rock-salt hafnium carbide, palladium substitutional on hafnium (Pd_Hf), 1 in 16 | r2SCAN | substitution energy 5.62 eV